DFT results

When a (001)-oriented Al₂Cu₃Au surface (space group I4₁/amd) (23.0 Å thick layer) is calculated with HSE06 (remark: doubtful: it includes the strain energy of another functional's geometry), the surface energy σ is 1.6 J m-2.
We ran r²SCAN on a (110)-oriented ZnMoZrHf surface (space group P4mm) (11.9 Å thick layer) and found that its surface energy σ is 2.0 J m-2.
We ran LDA (VWN) on a (110)-oriented rutile MgF₂ surface (16.4 Å thick layer) (remark: doubtful: it includes the strain energy of another functional's geometry) and found that its surface energy σ is 0.8 J m-2.
We ran GGA-PBEsol on a (100)-oriented BaCs₂I₄ surface (space group C2/m) (13.4 Å thick layer) and found that its surface energy σ is 0.1 J m-2.
When a (100)-oriented Zn₂Cd₃Te₅ surface (space group I4̄m2) (8.9 Å thick layer) is calculated with bond-order (force field), the surface energy σ is 0.6 J m-2.
When a (110)-oriented GaRhFeZr surface (space group F4̄3m) (4.3 Å thick layer) is calculated with r²SCAN, the surface energy σ is 1.6 J m-2.
We ran r²SCAN on a (110)-oriented AlCuPt surface (space group F4̄3m) (10.2 Å thick layer) and found that its surface energy σ is 1.3 J m-2.
When the (100) surface of KNi2Sb2P2 (space group Immm) (15.7 Å film) is calculated with LDA (remark: doubtful: it includes the strain energy of another functional's geometry), the surface energy σ is 1.0 J m-2.